First-principles data

Task: estimate the r2SCAN on r2SCAN+rVV10 geometries result for a freestanding ZrO₂ membrane with (100) faces and 6 cation layers, derived from the antipolar orthorhombic Pbca polymorph (orientation given in the axes of a 10.1 × 5.3 × 5.1 Å cell, both faces clean) (remark: not checked against measurements).
Answer: surface energy (mean of both faces) 1.88 J/m2, energy relative to the bulk monoclinic (P21/c) phase 562.6 meV per cation, energy of the crystal that it was cut from relative to the bulk monoclinic (P21/c) phase 39.8 meV per cation and magnitude of the difference between its faces' vacuum levels 0.00 eV